{"compound": "m-HfO2", "system": "Nb-Si pair (Nb_Hf–Si_Hf), charge -2, spin 1/2, about C1 symmetry, nucleus: O with 1 Si at 1.70 Å and 2 Hf at 2.11 to 2.15 Å, 4.55 Å from the atom with the most spin", "method": "r²SCAN on HSE06 geometries", "remark": "may be spin-contaminated", "nuclear quadrupole coupling constant of ¹⁷O [MHz]": 2.28, "net spin within the atom's Voronoi cell [electrons]": -0.041}